| Formula | Case | Method | Distance from the Br atom to its nearest neighbour, In (charge +1) [Å] | Displacement of the Br atom from the lattice site (charge +1) [Å] |
|---|---|---|---|---|
| bixbyite indium(III) oxide | Br replacing O | DD-RSH-CAM | 2.46 | 0.38 |